HSE06+D3(BJ) run on trigonal Hf4Se5Te3 [P3m1], S(Se) (site 3 of 5), site fraction 1/15 (remark: doubtful: the average over energy may be far from the value at the Fermi level itself, and can even change the other way) finished: D(E) averaged from about 0.4 eV below to about 0.4 eV above E_F = 0.100 states/eV per atom
PET-OMat-S (machine-learned potential) run on tetragonal SnGe2C4Si [I-4] finished: formation energy from the elements = 0.35 eV/atom